| crystal | space group | theory | V/N [Å3/atom] |
|---|---|---|---|
| LaTi3O6 | P21/m | r2SCAN+U | 12.1 |